Simulation summary

compound	system	method	remark	initial-state Ga 1s binding energy relative to the average for gallium in the defect-free film [eV]	initial-state Ga 1s core-level binding energy shift relative to the same atom in the defect-free structure [eV]
reduced-density amorphous InGaZnO₄ (ρ = 4.75 g cm⁻³)	Ga atom (bonded to 4 O; 2.33 Å from the defect) at interstitial H (charge -1; as a hydroxyl; nearest metals Ga at 2.3 Å, In at 2.6 Å, Zn at 3.0 Å, Ga at 3.1 Å and In at 3.1 Å)	r²SCAN	not checked against measurements; a learned potential made the glass; metals trap two of the electrons, and in HSE06 such forms are almost never as stable as charge +1; without the cell's charged background, about 0.2 eV higher per unit of positive charge; with the core hole its sign may differ	-0.06	0.10